{"formula": "BiSb3S2Se2Te2", "sg": "Pm", "case": "-2.4% uniaxial strain along [100]", "xc": "GLLB-SC", "theoretical VBM–CBM gap [eV]": 0.69}